The band of the Si-O stretch of OH bonded to Si (mixed with the motion of the slab's own bonds; the lower in wavenumber of 2 such; one mode per cell) at the reacting site after the step O-H* + Hf(MeCp)2Me(OMe) → O-Hf(MeCp)2(OMe)* + CH4 on low-cristobalite SiO2(101) (single-silanol coverage: 4.9 nm⁻²) (1.6 nm² surface cell) was studied in GGA-PBEsol (remark: the product may have lower forms), where its mean internuclear distance r of the bonds taking part in the stretch equals 1.632 Å. Within GGA-PBEsol, the band of the antisymmetric Si-Cl stretch of Cl bonded to Si (2 modes per cell) at the reacting site after the step SiCl2(g) + Cl* → SiCl3* (at a surface Ge atom next to Ge) on Si(001)(2×1)-Cl (2.4 nm² surface cell) (remark: the product may have lower forms) is found to have a mean internuclear distance r of the bonds taking part in the stretch of 2.037 Å.